Computed values

Formula	Symmetry	Theory	Calculated E_g (direct) [eV]	Calculated fundamental gap including spin–orbit effects [eV]
triclinic BePtBr6	P-1, No. 2	HSE06 hybrid DFT	2.17	2.05